## clean monoclinic ZrO₂(1̄11) surface, Ti atom (in I3Ti; bonded to 3 I, and to 2 O of the surface) of reacted TiI4 (split into I3Ti (on O and Zr) and I (on Zr)), coverage 0.75 per nm²
r2SCAN ΔSCF on r2SCAN+rVV10 geometries results
remark: not checked against measurements; other products may be lower; less sure for a transition metal in a compound
initial-state part of the Ti 2p3/2 shift (relative to Ti bonded to 4 I in gaseous titanium tetraiodide): -0.23 eV

## bare (100) face of TiN, surface Ti atom (bonded to 5 N, and to Cl of the adsorbate; level with the adsorbate-free surface's top heavy atom; one of 3 alike) beside intact adsorbed MoOCl4, coverage 0.86 per nm²
r2SCAN ΔSCF on r2SCAN+rVV10 geometries results
remark: its lab check passed, but had no case like this; partly dissociated, with a bond stretched by over 18%; may be in another magnetic state
initial-state part of the Ti 2p3/2 shift (relative to the substrate's own line): 0.37 eV